{"compound": "Li2TeCl6", "space_group": "P-31c", "method": "PBEsol+D3", "hole mass (harmonic mean over directions) [m_e]": 3.826}
{"compound": "cadmium hafnium fluoride CdHfF6", "space_group": "R-3", "method": "vdW-DF-cx", "remark": "doubtful", "hole mass (harmonic mean over directions) [m_e]": 1.056}
{"compound": "sodium lithium zinc oxide NaLiZnO2", "space_group": "P3m1", "system": "-3.6% [0001] uniaxial strain, lateral dimensions fixed", "method": "DFT (PBEsol)", "hole mass (harmonic mean over directions) [m_e]": 1.029, "energy relative to the unstrained cell [meV/atom]": 6.252, "uniaxial stress, positive in tension [GPa]": -4.853}
{"compound": "MgCdTe2", "space_group": "Amm2", "method": "r2SCAN meta-GGA", "hole mass (harmonic mean over directions) [m_e]": 0.495, "shear modulus (Hill average) [GPa]": 9.90, "Young's modulus (Hill average) [GPa]": 25.84, "Poisson's ratio (Hill average)": 0.305, "longitudinal speed of sound in a polycrystal [km/s]": 2.752}
{"compound": "MgLi2SiS4", "space_group": "I-42m", "method": "r2SCAN meta-GGA", "hole mass (harmonic mean over directions) [m_e]": 1.461, "median energy of the optical transitions [eV]": 7.831}
{"compound": "AtIBr2", "space_group": "Cmc2_1", "method": "rVV10", "hole mass (harmonic mean over directions) [m_e]": 1.326, "shear modulus (Hill average) [GPa]": 5.75, "Young's modulus (Hill average) [GPa]": 15.03, "Poisson's ratio (Hill average)": 0.308}
{"compound": "copper tantalum fluoride CuTaF6", "space_group": "P4_2/mcm", "method": "r2SCAN meta-GGA", "remark": "doubtful", "hole mass (harmonic mean over directions) [m_e]": 4.899}
{"compound": "copper manganese niobium oxide CuMn2NbO6", "space_group": "R3", "method": "vdW-DF-cx", "hole mass (harmonic mean over directions) [m_e]": 3.930, "largest spin moment on one atom [μB]": 4.321}
{"compound": "C7H6N4Se", "space_group": "P-1", "method": "DFT-LDA", "hole mass (harmonic mean over directions) [m_e]": 2.687}
{"compound": "C9H3Cl2NO2S", "space_group": "C2/c", "system": "1.5 GPa", "method": "rVV10", "remark": "doubtful", "hole mass (harmonic mean over directions) [m_e]": 4.329}
{"compound": "Ag2SbInTe4", "space_group": "C2", "method": "HSE06 hybrid DFT", "remark": "doubtful", "hole mass (harmonic mean over directions) [m_e]": 0.674}
{"compound": "Ba3SrPb2O8", "space_group": "Amm2", "system": "on the lattice of Ba3SrSn2O8", "method": "DFT (PBEsol)", "remark": "doubtful", "hole mass (harmonic mean over directions) [m_e]": 0.575}
{"compound": "ScOF", "space_group": "Pmmn", "method": "TPSS", "hole mass (harmonic mean over directions) [m_e]": 1.320}
{"compound": "Ga4BAs3Sb2", "space_group": "Cm", "method": "optB88-vdW", "hole mass (harmonic mean over directions) [m_e]": 0.060}
{"compound": "C7H4I2Se", "space_group": "P2_1/m", "system": "at the lattice parameters of C7H4Br2Se", "method": "HSE06+D3(BJ)", "remark": "doubtful", "hole mass (harmonic mean over directions) [m_e]": 1.128}
{"compound": "LiAgScAlS4", "space_group": "I-4", "method": "r2SCAN meta-GGA", "hole mass (harmonic mean over directions) [m_e]": 1.968, "shear modulus (Hill average) [GPa]": 15.54, "Young's modulus (Hill average) [GPa]": 42.35, "elastic constant C11 [GPa]": 64.90, "elastic constant C12 [GPa]": 45.62}
{"compound": "ZrPbSi2O7", "space_group": "C2", "method": "HSE06 hybrid DFT", "remark": "doubtful", "hole mass (harmonic mean over directions) [m_e]": 1.733}
{"compound": "Ca2BaNP", "space_group": "P4/mmm", "method": "TASK", "hole mass (harmonic mean over directions) [m_e]": 0.363}
{"compound": "SiC", "space_group": "P3m1", "system": "biaxially strained by +1% in the (11-20) plane", "method": "GFN1-xTB (tight binding)", "hole mass (harmonic mean over directions) [m_e]": 0.955, "energy relative to the unstrained cell [meV/atom]": 3.208, "mean in-plane stress, positive in tension [GPa]": 4.485, "observed": "unstrained SiC (phase not stated): hole mass 1 m_e"}
{"compound": "YCuSn2S4", "space_group": "P2/m", "method": "EV93", "remark": "doubtful", "hole mass (harmonic mean over directions) [m_e]": 0.439}
{"compound": "C3H12GaN", "space_group": "R3m", "system": "at 8 GPa", "method": "DFT-LDA", "remark": "doubtful", "hole mass (harmonic mean over directions) [m_e]": 0.844}
{"compound": "BaSrZrTiO6", "space_group": "F-43m", "system": "+4.5% uniaxial strain along [001], other dimensions held", "method": "rev-vdW-DF2", "remark": "doubtful", "hole mass (harmonic mean over directions) [m_e]": 1.258}
{"compound": "SnSiO3", "space_group": "R3m", "method": "r²SCAN+SOC", "hole mass (harmonic mean over directions) [m_e]": 0.428}
{"compound": "strontium lead telluride SrPb2Te3", "space_group": "P-3m1", "method": "r2SCAN meta-GGA", "hole mass (harmonic mean over directions) [m_e]": 0.267, "shear modulus (Hill average) [GPa]": 23.60, "Young's modulus (Hill average) [GPa]": 59.07, "elastic constant C11 [GPa]": 68.91, "elastic constant C12 [GPa]": 18.94}
{"compound": "scandium copper selenide ScCuSe2", "space_group": "R-3m", "method": "TASK", "hole mass (harmonic mean over directions) [m_e]": 0.465}
{"compound": "CdCu2GeS3Se", "space_group": "Cm", "method": "SCAN", "hole mass (harmonic mean over directions) [m_e]": 0.324}
{"compound": "Ga2B2P3Sb", "space_group": "R3m", "method": "DFT (PBEsol)", "hole mass (harmonic mean over directions) [m_e]": 0.236}
{"compound": "S", "space_group": "P2_1/c", "system": "8 GPa", "method": "GLLB-SC", "remark": "doubtful", "hole mass (harmonic mean over directions) [m_e]": 1.024}
{"compound": "Sc2Sb4O8BrCl", "space_group": "I4/mmm", "method": "AM05", "hole mass (harmonic mean over directions) [m_e]": 0.648}
{"compound": "C12H6N2O2S2", "space_group": "P2_1/c", "system": "2 GPa", "method": "rSCAN", "remark": "doubtful", "hole mass (harmonic mean over directions) [m_e]": 5.323}
{"compound": "MgIn2HfO6", "space_group": "R-3", "system": "-1% uniaxial strain along [1-100]", "method": "optB88-vdW", "remark": "doubtful", "hole mass (harmonic mean over directions) [m_e]": 1.661}
{"compound": "Ga2Si2S5O", "space_group": "Cm", "method": "r²SCAN+D3(BJ)-ATM", "hole mass (harmonic mean over directions) [m_e]": 0.738}